* trigonal Ba<sub>2</sub>SrZr<sub>3</sub>O<sub>9</sub> (P-3m1): DFT (PBEsol) (remark: doubtful: it includes the strain energy of another functional's geometry) enthalpy of formation -3.4 eV atom⁻¹
* orthorhombic ordered PtSn<sub>0.5</sub>Si<sub>0.5</sub> (Pmn2<sub>1</sub>): DFT (PBEsol) enthalpy of formation -0.6 eV atom⁻¹
* orthorhombic Mo<sub>3</sub>NiB<sub>3</sub> (Cmcm): DFT (PBEsol) enthalpy of formation -0.6 eV atom⁻¹
* GeBi2S2Te2 (R3m), sheet, 1 layer: r²SCAN+rVV10 (remark: doubtful: it includes the strain energy of another functional's geometry) enthalpy of formation -0.1 eV atom⁻¹